Relaxed structures from a DFT study of W on C's site at the 90° Shockley partial in C (Fd-3m)

They can include metastable forms and reference structures, such as a clean host or a free molecule. Learned potentials proposed many of the starting structures, and made any amorphous part.

The defect in the dipole's cell (C575W, net moment 2 μB), relaxed in r2SCAN:
576
Lattice="12.3639 -12.4029 0.0097 13.8274 12.4029 -0.0127 0 0 10.0687" pbc="T T T"
C 12.942 -10.57 0.013
C 14.348 -10.037 0.016
C 14.284 -8.492 0.012
C 11.371 -7.989 0.01
C 15.705 -7.961 0.009
C 11.346 -6.434 0.009
C 15.69 -6.436 0.007
C 12.802 -5.923 0.008
C 12.819 -4.378 0.008
C 17.143 -4.413 0.006
C 14.283 -3.874 0.006
C 18.59 -3.93 0.017
C 5.399 -3.841 0.002
C 9.899 -3.835 0.005
C 18.62 -2.404 0.025
C 9.96 -2.284 0.007
C 14.348 -2.332 0.003
C 2.363 -1.815 0.015
C 11.476 -1.787 0.006
C 2.202 -0.248 0.032
C 11.626 -0.243 0.016
C 0.717 0.262 0.014
C 4.984 0.318 0.046
C 13.109 0.259 0.002
C 13.246 1.806 0.004
C 4.839 1.893 0.007
C 8.998 1.931 0.018
C 19.16 2.206 0.021
C 14.731 2.312 -0.001
C 10.429 2.378 0.006
C 19.245 3.821 0.019
C 10.485 3.903 0.005
C 14.809 3.858 0.001
C 11.931 4.396 0.003
C 16.293 4.364 0.001
C 7.638 5.947 -0.002
C 11.954 5.927 0.002
C 16.314 5.922 0.001
C 9.079 6.437 0.011
C 13.399 6.439 0
C 17.784 6.447 0.002
C 9.074 7.946 0.024
C 13.384 7.979 -0.002
C 17.766 8.012 -0.003
C 10.5 8.463 -0.002
C 14.822 8.504 -0.002
C 14.76 10.05 -0.003
C 20.067 -1.94 0.111
C 8.775 0.449 0.174
C 20.368 -0.456 0.395
C 7.275 0.46 0.843
C 21.897 -0.425 1.072
C 6.949 1.946 1.139
C 7.662 -3.807 1.234
C 7.674 -2.229 1.203
C 9.264 -1.737 1.249
C 18.032 -0.377 1.233
C 15.28 0.237 1.24
C 24.751 0.235 1.245
C 8.328 2.477 1.248
C 5.484 4.459 1.231
C 10.78 -10.598 1.269
C 12.195 -10.055 1.273
C 12.115 -8.505 1.27
C 16.429 -8.469 1.261
C 9.166 -7.977 1.27
C 13.549 -7.982 1.27
C 9.152 -6.417 1.265
C 13.527 -6.44 1.267
C 17.843 -6.439 1.254
C 19.285 -5.956 1.265
C 6.171 -5.92 1.27
C 10.614 -5.906 1.268
C 14.97 -5.927 1.266
C 19.289 -4.457 1.276
C 10.625 -4.354 1.267
C 14.988 -4.396 1.265
C 6.166 -4.337 1.26
C 20.72 -3.966 1.313
C 12.105 -3.854 1.267
C 16.434 -3.903 1.264
C 20.714 -2.468 1.35
C 16.486 -2.374 1.26
C 3.131 -2.32 1.275
C 12.17 -2.311 1.268
C 17.922 -1.907 1.267
C 22.112 -1.933 1.261
C 4.59 -1.758 1.283
C 13.657 -1.808 1.263
C 13.79 -0.264 1.256
C 4.439 -0.198 1.343
C 9.515 -0.188 1.312
C 2.898 0.293 1.304
C 10.971 0.284 1.283
C 19.57 1.565 1.337
C 11.099 1.833 1.269
C 15.429 1.782 1.255
C 2.723 1.855 1.269
W 21.424 2.097 1.263
C 12.56 2.329 1.265
C 16.943 2.274 1.256
C 4.107 2.404 1.259
C 17.016 3.835 1.26
C 12.633 3.872 1.262
C 8.347 3.961 1.258
C 21.488 4.049 1.261
C 18.514 4.344 1.273
C 9.785 4.427 1.262
C 14.098 4.379 1.261
C 9.799 5.937 1.267
C 14.123 5.924 1.26
C 18.526 5.931 1.264
C 11.236 6.44 1.262
C 15.583 6.441 1.259
C 11.224 7.966 1.261
C 15.565 7.994 1.258
C 12.651 8.489 1.257
C 17.02 8.529 1.258
C 12.596 10.025 1.251
C 14.007 10.563 1.254
C 13.863 12.133 1.253
C 19.432 0.089 1.454
C 7.372 -0.156 2.317
C 6.209 2.471 2.435
C 12.945 -10.57 2.534
C 14.35 -10.035 2.535
C 9.922 -8.518 2.535
C 14.284 -8.493 2.529
C 11.371 -7.989 2.53
C 15.705 -7.968 2.525
C 6.904 -6.426 2.549
C 11.346 -6.435 2.527
C 15.688 -6.443 2.524
C 8.395 -5.907 2.525
C 12.802 -5.923 2.527
C 17.123 -5.94 2.518
C 12.82 -4.379 2.525
C 17.133 -4.432 2.523
C 8.397 -4.33 2.514
C 18.572 -3.967 2.528
C 14.282 -3.875 2.524
C 5.43 -3.811 2.525
C 9.894 -3.829 2.527
C 18.583 -2.486 2.537
C 22.826 -2.402 2.527
C 9.944 -2.273 2.531
C 14.346 -2.334 2.522
C 5.39 -2.216 2.516
C 2.355 -1.817 2.529
C 11.47 -1.784 2.532
C 15.805 -1.842 2.518
C 7.021 -1.695 2.451
C 15.923 -0.293 2.508
C 24.067 -0.311 2.494
C 2.196 -0.247 2.538
C 11.619 -0.242 2.546
C 17.369 0.169 2.482
C 22.57 0.184 2.52
C 0.721 0.262 2.523
C 13.113 0.261 2.531
C 13.249 1.806 2.524
C 4.814 1.943 2.526
C 8.966 1.88 2.517
C 14.734 2.311 2.52
C 10.414 2.355 2.524
C 19.241 3.817 2.545
C 10.476 3.892 2.521
C 14.81 3.858 2.519
C 6.205 3.967 2.472
C 11.927 4.389 2.52
C 16.295 4.365 2.52
C 20.747 4.412 2.538
C 7.633 4.455 2.509
C 11.951 5.923 2.519
C 16.317 5.926 2.518
C 7.639 5.955 2.52
C 9.082 6.438 2.53
C 13.398 6.437 2.518
C 17.791 6.453 2.52
C 9.078 7.943 2.544
C 13.382 7.978 2.516
C 17.776 8.029 2.516
C 10.499 8.469 2.522
C 14.82 8.502 2.515
C 14.757 10.048 2.513
C 11.86 10.538 2.51
C 10.051 -10.083 2.567
C 19.966 -1.951 2.647
C 8.823 0.32 2.553
C 17.595 1.735 2.562
C 19.145 2.21 2.596
C 5.033 0.447 2.698
C 22.541 1.682 2.736
C 19.622 -0.473 2.941
C 6.523 0.455 3.376
C 18.127 -0.459 3.617
C 6.852 1.934 3.67
C 10.807 -10.585 3.806
C 12.211 -10.052 3.805
C 12.12 -8.503 3.792
C 16.428 -8.464 3.788
C 9.168 -8.003 3.79
C 13.552 -7.98 3.788
C 9.14 -6.435 3.784
C 13.528 -6.44 3.786
C 17.845 -6.439 3.774
C 19.285 -5.95 3.787
C 6.171 -5.916 3.795
C 10.61 -5.918 3.785
C 14.97 -5.928 3.783
C 10.622 -4.361 3.783
C 14.987 -4.398 3.783
C 19.29 -4.449 3.796
C 6.165 -4.338 3.786
C 20.723 -3.96 3.818
C 12.105 -3.858 3.784
C 16.432 -3.907 3.781
C 7.657 -3.807 3.772
C 16.482 -2.384 3.781
C 3.121 -2.329 3.781
C 12.173 -2.314 3.785
C 7.666 -2.225 3.753
C 17.913 -1.94 3.77
C 22.09 -1.905 3.785
C 4.559 -1.759 3.779
C 13.659 -1.809 3.782
C 9.224 -1.737 3.81
C 13.793 -0.264 3.785
C 21.954 -0.343 3.758
C 4.291 -0.19 3.841
C 15.273 0.238 3.773
C 24.762 0.242 3.763
C 2.848 0.287 3.807
C 10.921 0.29 3.818
C 11.089 1.833 3.788
C 15.419 1.786 3.787
C 2.719 1.859 3.787
C 12.558 2.327 3.782
C 16.922 2.283 3.791
C 21.616 2.29 3.843
C 4.108 2.42 3.786
C 8.292 2.396 3.758
C 17.012 3.841 3.783
C 8.33 3.924 3.767
C 12.632 3.871 3.779
C 21.534 3.861 3.787
C 18.514 4.348 3.792
C 9.775 4.409 3.778
C 14.098 4.378 3.778
C 5.487 4.455 3.752
C 9.793 5.928 3.783
C 14.123 5.923 3.777
C 18.525 5.932 3.783
C 11.234 6.433 3.777
C 15.583 6.439 3.776
C 11.224 7.959 3.776
C 15.564 7.991 3.774
C 12.65 8.488 3.774
C 17.015 8.524 3.773
C 12.597 10.03 3.77
C 14.011 10.564 3.772
C 13.873 12.134 3.766
C 20.711 -2.458 3.852
C 9.369 -0.192 3.858
C 20.126 1.708 3.857
C 20.492 0.169 3.977
C 6.43 -0.175 4.83
C 14.287 -8.491 5.048
C 11.371 -7.99 5.048
C 15.707 -7.959 5.044
C 6.918 -6.454 5.048
C 11.344 -6.437 5.045
C 15.691 -6.434 5.042
C 8.395 -5.922 5.039
C 12.802 -5.923 5.044
C 17.131 -5.929 5.036
C 12.819 -4.378 5.043
C 17.146 -4.411 5.041
C 8.401 -4.344 5.029
C 14.284 -3.873 5.041
C 5.399 -3.84 5.04
C 9.897 -3.839 5.04
C 22.826 -2.427 5.035
C 5.342 -2.287 5.03
C 9.959 -2.286 5.043
C 14.35 -2.33 5.04
C 11.475 -1.789 5.042
C 15.821 -1.837 5.033
C 6.797 -1.72 4.963
C 15.984 -0.294 5.004
C 24.095 -0.29 5.017
C 17.538 0.188 4.964
C 22.641 0.183 4.994
C 13.108 0.259 5.039
C 17.681 1.735 5.012
C 13.244 1.806 5.042
C 4.84 1.894 5.041
C 14.729 2.312 5.04
C 23.829 2.331 5.049
C 10.428 2.378 5.041
C 6.212 2.452 4.967
C 19.265 3.813 5.047
C 10.484 3.903 5.039
C 14.809 3.858 5.039
C 6.201 3.957 5.001
C 7.633 4.445 5.023
C 11.93 4.396 5.037
C 16.295 4.365 5.039
C 20.758 4.356 5.041
C 7.639 5.947 5.032
C 11.954 5.926 5.036
C 16.315 5.922 5.037
C 9.08 6.436 5.045
C 13.399 6.439 5.035
C 17.785 6.444 5.039
C 13.383 7.98 5.033
C 17.766 8.012 5.034
C 10.502 8.459 5.032
C 14.822 8.504 5.033
C 14.76 10.051 5.033
C 11.857 10.539 5.025
C 12.95 -10.567 5.057
C 14.354 -10.036 5.056
C 9.92 -8.521 5.05
C 18.592 -3.928 5.053
C 18.626 -2.4 5.061
C 20.07 -1.938 5.148
C 2.363 -1.814 5.051
C 2.204 -0.247 5.069
C 11.625 -0.244 5.052
C 0.721 0.263 5.053
C 4.984 0.319 5.08
C 22.373 1.763 5.077
C 8.997 1.931 5.052
C 19.253 2.225 5.067
C 9.075 7.944 5.058
C 8.775 0.449 5.208
C 20.399 -0.46 5.44
C 7.274 0.46 5.877
C 21.899 -0.454 6.126
C 7.674 -2.229 6.238
C 6.949 1.946 6.173
C 10.767 -10.586 6.305
C 12.194 -10.051 6.308
C 12.118 -8.503 6.305
C 16.431 -8.468 6.296
C 9.153 -8.023 6.305
C 13.552 -7.98 6.304
C 9.131 -6.446 6.3
C 13.529 -6.438 6.302
C 17.844 -6.439 6.289
C 19.285 -5.957 6.299
C 6.178 -5.934 6.304
C 10.605 -5.923 6.303
C 14.973 -5.924 6.3
C 19.29 -4.459 6.31
C 10.619 -4.363 6.301
C 14.992 -4.391 6.299
C 6.168 -4.341 6.294
C 20.72 -3.971 6.347
C 12.103 -3.859 6.302
C 16.443 -3.895 6.298
C 7.662 -3.809 6.268
C 16.5 -2.358 6.295
C 3.131 -2.32 6.309
C 12.169 -2.313 6.302
C 22.115 -1.951 6.294
C 17.95 -1.884 6.302
C 4.59 -1.757 6.317
C 13.658 -1.809 6.297
C 9.262 -1.738 6.284
C 13.792 -0.264 6.29
C 18.09 -0.323 6.265
C 9.515 -0.188 6.346
C 15.287 0.238 6.274
C 24.749 0.242 6.282
C 2.902 0.293 6.339
C 10.97 0.283 6.317
C 11.097 1.833 6.303
C 15.437 1.782 6.288
C 2.729 1.857 6.303
C 21.545 2.22 6.304
C 12.558 2.329 6.3
C 16.969 2.273 6.289
C 4.111 2.405 6.294
C 8.328 2.477 6.283
C 17.027 3.834 6.294
C 21.496 3.822 6.296
C 12.632 3.872 6.297
C 8.347 3.961 6.292
C 18.527 4.337 6.307
C 9.784 4.426 6.297
C 14.097 4.379 6.295
C 5.485 4.46 6.265
C 9.799 5.936 6.301
C 14.123 5.924 6.294
C 18.531 5.925 6.298
C 11.236 6.439 6.296
C 15.583 6.441 6.293
C 11.225 7.963 6.295
C 15.565 7.994 6.292
C 12.65 8.49 6.291
C 17.02 8.529 6.292
C 12.592 10.03 6.285
C 14.005 10.565 6.288
C 13.864 12.136 6.289
C 20.715 -2.476 6.384
C 4.441 -0.197 6.377
C 19.896 1.693 6.368
C 19.545 0.153 6.499
C 7.371 -0.156 7.351
C 8.396 -4.335 7.545
C 5.39 -2.215 7.548
C 15.813 -1.836 7.55
C 7.021 -1.694 7.485
C 15.937 -0.288 7.535
C 24.046 -0.298 7.512
C 17.395 0.184 7.506
C 22.49 0.188 7.465
C 22.341 1.759 7.505
C 14.734 2.31 7.549
C 23.819 2.32 7.536
C 6.21 2.471 7.47
C 6.205 3.967 7.507
C 7.634 4.455 7.543
C 13.382 7.978 7.549
C 17.777 8.029 7.548
C 14.82 8.502 7.549
C 14.756 10.048 7.546
C 11.852 10.541 7.54
C 12.952 -10.567 7.56
C 14.355 -10.034 7.564
C 9.916 -8.526 7.559
C 14.286 -8.492 7.562
C 11.369 -7.993 7.561
C 15.707 -7.967 7.559
C 6.917 -6.456 7.56
C 11.343 -6.44 7.56
C 15.69 -6.441 7.558
C 8.393 -5.919 7.554
C 12.802 -5.924 7.56
C 17.125 -5.939 7.552
C 12.819 -4.38 7.559
C 17.136 -4.429 7.557
C 18.574 -3.965 7.561
C 14.284 -3.874 7.557
C 5.431 -3.81 7.555
C 9.892 -3.833 7.56
C 18.59 -2.481 7.57
C 22.826 -2.414 7.557
C 9.943 -2.275 7.564
C 14.349 -2.332 7.554
C 2.355 -1.817 7.562
C 11.468 -1.785 7.565
C 2.198 -0.247 7.571
C 11.618 -0.242 7.58
C 0.725 0.262 7.553
C 8.822 0.32 7.587
C 13.112 0.261 7.563
C 17.643 1.734 7.569
C 13.248 1.806 7.555
C 4.816 1.944 7.56
C 8.966 1.88 7.551
C 19.246 2.231 7.615
C 10.414 2.355 7.559
C 19.261 3.813 7.587
C 10.476 3.892 7.556
C 14.812 3.858 7.551
C 11.927 4.389 7.555
C 16.298 4.364 7.551
C 20.758 4.352 7.56
C 11.951 5.923 7.554
C 16.318 5.925 7.55
C 7.639 5.953 7.554
C 9.081 6.436 7.565
C 13.398 6.437 7.552
C 17.793 6.451 7.552
C 9.078 7.94 7.578
C 10.501 8.463 7.557
C 19.971 -1.951 7.679
C 5.034 0.447 7.732
C 19.643 -0.465 7.971
C 6.523 0.455 8.411
C 18.131 -0.455 8.645
C 6.852 1.934 8.705
C 10.804 -10.587 8.796
C 12.209 -10.053 8.807
C 12.119 -8.504 8.818
C 16.428 -8.464 8.822
C 9.167 -8.004 8.818
C 13.552 -7.98 8.82
C 9.14 -6.436 8.814
C 13.528 -6.44 8.819
C 17.845 -6.439 8.808
C 19.285 -5.951 8.821
C 6.171 -5.916 8.811
C 10.61 -5.918 8.817
C 14.971 -5.928 8.817
C 10.622 -4.361 8.816
C 14.988 -4.398 8.816
C 19.29 -4.45 8.83
C 6.165 -4.338 8.807
C 12.105 -3.858 8.817
C 16.433 -3.906 8.814
C 7.657 -3.807 8.802
C 16.483 -2.383 8.812
C 3.121 -2.329 8.815
C 12.173 -2.314 8.817
C 7.666 -2.225 8.785
C 17.916 -1.937 8.8
C 22.087 -1.909 8.804
C 4.559 -1.759 8.812
C 13.659 -1.809 8.813
C 9.224 -1.737 8.843
C 21.945 -0.352 8.752
C 13.793 -0.263 8.814
C 15.274 0.238 8.799
C 24.759 0.239 8.779
C 2.848 0.287 8.84
C 11.089 1.833 8.822
C 15.421 1.786 8.806
C 2.719 1.859 8.82
C 12.559 2.327 8.814
C 16.926 2.281 8.8
C 21.618 2.285 8.777
C 4.108 2.42 8.82
C 8.292 2.396 8.793
C 17.013 3.84 8.811
C 8.33 3.924 8.802
C 12.632 3.871 8.813
C 21.536 3.859 8.811
C 18.515 4.349 8.825
C 9.775 4.409 8.813
C 14.098 4.378 8.811
C 5.487 4.455 8.786
C 9.793 5.927 8.818
C 14.123 5.923 8.81
C 18.525 5.933 8.813
C 11.234 6.433 8.813
C 15.583 6.439 8.809
C 11.224 7.958 8.811
C 15.564 7.991 8.807
C 12.651 8.487 8.806
C 17.015 8.524 8.806
C 12.597 10.027 8.8
C 14.011 10.563 8.802
C 13.873 12.132 8.79
C 20.723 -3.962 8.852
C 20.711 -2.461 8.884
C 4.291 -0.191 8.874
C 9.369 -0.192 8.891
C 10.921 0.29 8.852
C 20.125 1.709 8.89
C 20.49 0.168 9.016
C 6.43 -0.176 9.865
C 22.684 0.15 9.949
C 22.557 1.666 9.853
C 10.054 -10.082 10.043
C 6.797 -1.721 9.996
C 15.974 -0.298 10.032
C 24.112 -0.316 10.033
C 17.511 0.175 9.993
C 17.636 1.732 10.022
C 6.211 2.452 10.002
C 6.2 3.957 10.035
C 9.922 -8.518 10.074
C 6.905 -6.423 10.059
C 8.397 -5.91 10.068
C 17.13 -5.93 10.07
C 8.402 -4.339 10.06
C 22.825 -2.42 10.067
C 5.342 -2.288 10.062
C 15.814 -1.841 10.064
C 7.632 4.445 10.058
C 20.747 4.417 10.061
C 11.865 10.53 10.054
